Calculated properties

formula & space group & functional & remark & calculated smallest direct gap [eV] \\
\hline
Al4NP3 & Amm2 & r2SCAN & doubtful: the gap is so narrow that the bands may be crossed or inverted & 0.099 \\